DFT results

According to AM05, the Vac_Sn (q = 0) defect in monoclinic Sr2PbSnO6 (strontium lead tin oxide) (P2_1/c) (40-atom cell) (remark: doubtful: the moment doesn't fit the electron count, so bands are partly filled on this k-mesh) has a net spin magnetisation per cell of 1.724 μ_B and a largest on-site spin moment of 0.203 μ_B.

According to PBEsol, the (10-10) surface of Mn5Ir (P-62m) (15.1 Å film) has a density of states N(E) averaged over approximately E_F ± 0.2 eV of 1.180 states/eV per atom.

At the HSE06 level, FrRbMnF5 (Pmmm) shows a theoretical largest gap near E_F of 4.194 eV, a theoretical energy gap between occupied and unoccupied states of 4.194 eV and a largest on-site spin moment of 3.464 μ_B.

At the PBEsol level, a slab cut parallel to the (110) plane of HfZrCSi (about 12 Å thick (on the ordered crystal's own axes), with Al for the outermost Si) shows a ⟨d_NN⟩ of 2.413 angstrom, a distance between the outermost atomic planes of 11.87 angstrom and a first-neighbor distance from a substitutional site to the film's host atoms of 2.670 angstrom.

At the PBEsol level, monoclinic Zn2Cr3O8 (zinc chromium oxide) (C2/m) shows a net magnetization of 0.46 μB/atom.

At the SevenNet-0 (machine-learned potential) level, orthorhombic MoCoNi2Si5 (molybdenum cobalt nickel silicide) (Imm2) (remark: without LO-TO splitting) shows a highest-frequency Γ mode without LO–TO splitting of 395 cm^-1.

At the r²SCAN level, Cl substituting for Si (site 1 of 2) in FeSi2 (Cmce) (1 in 16) shows a net spin magnetisation per cell of 1 μ_B and a largest on-site spin moment of 0.684 μ_B.

According to WC, trigonal intermetallic Ba3Sr2In4(10-11) surface (P-3m1) (13.8 Å film) has a theoretical band-gap energy of 0.00 eV.

At the LDA level, the Vac_Ag (q = 0) defect (next to 6 Ag, 2 Au and 4 Pt) in orthorhombic intermetallic PtAuAg2 (Pmm2) (32-atom cell, from the pure elements) (remark: doubtful: it includes the strain energy of another functional's geometry) shows a defect formation energy of 1.84 eV.

According to GW (G₀W₀@r2SCAN), trigonal Sr2CN2F2 (P-3m1) has a theoretical minimum vertical band gap of 5.814 eV.

At the HSE06 level, a slab cut parallel to the (010) plane of CaAgGe2 (calcium silver germanide) (about 8 Å thick (on the ordered crystal's own axes), with Cu for the outermost Ag) shows a vacuum work function of 4.03 eV.

At the HSE06 level, tetragonal intermetallic IrRhGa8Al2 (I422) shows a mean atomic volume of 16.6 Å3/atom.